DFT results

Crystal, System, Functional, Remark, Result
RuCl2(CO)3 adsorbed on Al-terminated RuAl(100) precovered with 22.3 Ru per nm², 1.07 nm² cell, rev-vdW-DF2, the layer rearranges into a lower form than its reference; an adsorbed state may be short-lived; it may split as it lands; the layer has a lower arrangement that the search missed; the layer is metastable, net Bader charge on the adsorbate -1.34 e; work function change on adsorption 0.50 eV; highest harmonic wavenumber of the adsorbate 2006 cm-1
SiH3SiH2SiH2* on NbSi2(10-12) (Si-terminated) with 16.9 Nb per nm² pre-adsorbed, in-plane cell area 1.53 nm², rev-vdW-DF2, the surface itself rearranges; the layer rearranges into a lower form than its reference; an adsorbed state may be short-lived; the layer is metastable, net Bader charge on the adsorbate -1.54 e; work function change on adsorption 0.19 eV; highest harmonic wavenumber of the adsorbate 2117 cm-1
CH3C(C)OH adsorbed on Ir(100), -, rev-vdW-DF2, -, net Bader charge on the adsorbate -0.10 e; work function change on adsorption (one adsorbate per 1.19 nm²) -0.72 eV; highest harmonic wavenumber of the adsorbate 3048 cm-1
"O2 on cubic (zinc-blende) ZnS(110) precovered with one H2S per top Zn site, of which one third is dissociated as SH + H", associative (non-dissociative) adsorption at 0.82 nm⁻², r2SCAN+rVV10, "at best metastable, as a reacted form is lower in r2SCAN+rVV10", net Bader charge on the adsorbate -0.03 e; vacuum level shift on adsorption -0.03 eV; magnitude of the adsorbate's Hirshfeld spin moment 1.97 μB
SiCH3 adsorbate on the Si-terminated (011) surface of IrSi (axis setting b < a < c) precovered with 12.7 Si atoms per nm², in-plane cell area 1.57 nm², rev-vdW-DF2, the surface itself rearranges, net Bader charge on the adsorbate 0.12 e; work function change on adsorption -0.32 eV; highest harmonic wavenumber of the adsorbate 3014 cm-1
"EtOH adsorbed on fluorinated MgO(111), with 13.1 bridging F per nm²", "coverage 1.09 per nm², intact", r2SCAN+rVV10, -, net Bader charge on the adsorbate 0.01 e; vacuum level shift on adsorption -0.18 eV
atomic H coadsorbed with 5.3 preadsorbed I atoms per nm² on Mo(110), in-plane cell area 1.12 nm², rev-vdW-DF2, -, net Bader charge on the adsorbate -0.42 e; work function change on adsorption 0.06 eV; highest harmonic wavenumber of the adsorbate 1343 cm-1
"1,1,1,5,5,5-hexafluoro-4-hydroxypent-3-en-2-one on clean Pd(111)", associative (non-dissociative) adsorption at 0.95 nm⁻², r2SCAN+rVV10, -, net Bader charge on the adsorbate -0.52 e; work function change on adsorption 0.11 eV
SiH2I2* on TaSi2(10-12) (Si-terminated) with 7.9 Br per nm² pre-adsorbed, in-plane cell area 1.53 nm², rev-vdW-DF2, the surface itself rearranges; an adsorbed state may be short-lived; it may split as it lands; the layer has a lower arrangement that the search missed; may include a further rebuilding of the surface, net Bader charge on the adsorbate 0.04 e; work function change on adsorption -0.13 eV; highest harmonic wavenumber of the adsorbate 2193 cm-1
SiHCl2 on nickel-terminated δ-Ni2Si(100) (axes b < a < c) with a pre-existing CO coverage of 5.7 per nm², in-plane cell area 1.05 nm², rev-vdW-DF2, "the layer rearranges into a higher form than its reference, and a lower one may exist", net Bader charge on the adsorbate 0.02 e; work function change on adsorption -0.01 eV; highest harmonic wavenumber of the adsorbate 2178 cm-1
CH3C(CH)CHC(CH2)CH3 on the (10-15) surface of ruthenium precovered with 13.3 oxygen atoms per nm², in-plane cell area 1.35 nm², rev-vdW-DF2, "the layer rearranges into a higher form than its reference, and a lower one may exist; the search may have missed a lower arrangement of the layer", net Bader charge on the adsorbate 0.00 e; work function change on adsorption -1.34 eV; highest harmonic wavenumber of the adsorbate 3051 cm-1
Al(CH3)2Cl* on Al3Ta(110) (Al-terminated) with 17.9 Ta per nm² pre-adsorbed, in-plane cell area 1.4 nm², rev-vdW-DF2, a bond is so stretched that an adsorbate may be little more than its pieces; an adsorbed state may be short-lived; it may split as it lands, net Bader charge on the adsorbate -0.75 e; work function change on adsorption -0.27 eV; highest harmonic wavenumber of the adsorbate 2981 cm-1
MoO2Cl2 on the clean SrO-terminated tetragonal SrTiO3(001) surface, associative (non-dissociative) adsorption at 0.83 nm⁻², r2SCAN+rVV10, the real surface's reconstruction is left out, net Bader charge on the adsorbate -0.65 e; vacuum level shift on adsorption 1.99 eV
Ta(NMe2)5 adsorbed on bare GaAs(110), associative (non-dissociative) adsorption at 0.74 nm⁻², r2SCAN+rVV10, -, net Bader charge on the adsorbate 0.01 e; vacuum level shift on adsorption -1.17 eV
atomic H adsorbed on Si-terminated tetragonal MoSi2(112) precovered with 4.8 H per nm², 1.65 nm² cell, rev-vdW-DF2, -, net Bader charge on the adsorbate -0.35 e; work function change on adsorption -0.03 eV; highest harmonic wavenumber of the adsorbate 1726 cm-1
"TiF4(ads) on C54-TiSi2(111) (Si-term., 13.2 F/nm² preadsorbed)", in-plane cell area 1.36 nm², rev-vdW-DF2, the surface itself rearranges; the layer rearranges into a lower form than its reference; an adsorbed state may be short-lived; the layer has a lower arrangement that the search missed; the search may have missed a lower arrangement of the layer; may include a further rebuilding of the surface; the layer is metastable, net Bader charge on the adsorbate 0.00 e; work function change on adsorption -0.06 eV; highest harmonic wavenumber of the adsorbate 778 cm-1
Ni(EtCp)2 adsorbed on Ni/Si-terminated NiSi(111) precovered with 1.3 (EtCp) per nm², in-plane cell area 1.54 nm², rev-vdW-DF2, -, net Bader charge on the adsorbate -1.05 e; work function change on adsorption 0.05 eV; highest harmonic wavenumber of the adsorbate 3148 cm-1
SiH3SiHSiH3* on Co/Si-terminated CoSi(100) precovered with 8.5 Cl*/nm², in-plane cell area 1.17 nm², rev-vdW-DF2, "the surface itself rearranges; the layer rearranges into a higher form than its reference, and a lower one may exist", net Bader charge on the adsorbate 0.31 e; work function change on adsorption -0.28 eV; highest harmonic wavenumber of the adsorbate 2191 cm-1
SiHCl2 adsorbed on Ru/Si-terminated CsCl-type RuSi(110) precovered with 12.3 O per nm², 0.97 nm² cell, rev-vdW-DF2, the surface itself rearranges; the layer rearranges into a lower form than its reference; the search may have missed a lower arrangement of the layer; may include a further rebuilding of the surface, net Bader charge on the adsorbate -0.04 e; work function change on adsorption 0.38 eV; highest harmonic wavenumber of the adsorbate 2147 cm-1
"CH3CHCHC adsorbate on Ni2Al3(10-11), Al-terminated", -, rev-vdW-DF2, -, net Bader charge on the adsorbate -2.28 e; work function change on adsorption (one adsorbate per 1.21 nm²) -0.13 eV; highest harmonic wavenumber of the adsorbate 3008 cm-1
RhCl3 adsorbed on Al/Rh-terminated RhAl(110) precovered with 11.9 H per nm², 1.01 nm² cell, rev-vdW-DF2, it may split as it lands, net Bader charge on the adsorbate -1.76 e; work function change on adsorption 0.43 eV; highest harmonic wavenumber of the adsorbate 298 cm-1
"ClF3 adsorbed on Si0.5Ge0.5(100)-(2×1), with one Cl on each dimer atom", "coverage 0.82 per nm², intact", r2SCAN+rVV10, "one random arrangement of the alloy; at best metastable, as a reacted form is lower in r2SCAN+rVV10", net Bader charge on the adsorbate -0.18 e; vacuum level shift on adsorption 0.02 eV
Zr(NMe2)4 adsorbed on amorphous HfO2 with 6.7 F per nm², associative (non-dissociative) adsorption at 0.84 nm⁻², r2SCAN+rVV10, "one small patch, and a learned potential made the glass; the surface is metastable, as it has a lower form", net Bader charge on the adsorbate 0.21 e; vacuum level shift on adsorption -1.39 eV
InMe3 adsorbed on α-cristobalite SiO2(101) with 4.9 OCH3 per nm², associative (non-dissociative) adsorption at 0.61 nm⁻², r2SCAN+rVV10, "at best metastable, as a reacted form is lower in r2SCAN+rVV10", net Bader charge on the adsorbate -0.01 e; vacuum level shift on adsorption 0.45 eV